Computed values

## ZrP (Fm-3m), no spin
r²SCAN results
ΔH<sub>f</sub>: -1.51 eV atom⁻¹